Simulation summary

Cl on O's site next to a vacancy of O in monoclinic ZrO2 (P21/c) (charge +2, spin 1/2, on the O site with 3 Zr at a mean 2.09 Å and the O site with 3 Zr at a mean 2.09 Å, about C1 symmetry, nucleus: Zr with 6 O at 2.05 to 2.27 Å, with the most spin) was studied in r2SCAN on HSE06 geometries (remark: hardly checked against measurements for such a metal; the orbital term is left out, and may be large; the isotropic part lacks core polarization; in a test radical the isotropic part was over 25% off the all-electron value), where its anisotropic component (A∥ − A_iso)/2 of the ⁹¹Zr hyperfine tensor equals -12.2 MHz.